First-principles data

- SnW2Se6 in P312: r²SCAN+rVV10 mass density 7.72 g/cm³, energy relative to competing phases 6 meV per atom, cohesive energy (E_coh) 4.60 eV/atom, total density of states (TDOS) at EF 0.03 per eV per atom
- InGaGe2Te in Imma: HSE06 with spin-orbit coupling E_inv (HSE06, negative for inverted bands) -0.59 eV